Computed values

crystal, case, functional, remark, stable charge with the Fermi level at the VBM of 4H-SiC [e], stable charge with the Fermi level at the CBM of 4H-SiC [e]
Si dangling bond (backed by three C) with N in place of the Si near the interface of SiO2 on the polar faces of 4H-SiC (model 2), "0.8 Å deep in 4H-SiC, interface 1, Si-face (0001) 4H-SiC/SiO2", HSE06, one site in one model; shallow levels aren't counted, 1, 0.00